First-principles data

With DD-RSH-CAM, we obtain for a Se-for-Si substitution (Se<sub>Si</sub>) in hexagonal MoSi<sub>2</sub> a d<sub>min</sub>(Se–Mo), q = +2 of 2.55 Å and a Se dopant offset from the lattice site at q = +2 of 0.01 Å.